{"formula": "trigonal H₆SrTh₂", "sg": "P3̄m1, #164", "xc": "r2SCAN", "K_0 [GPa]": 71}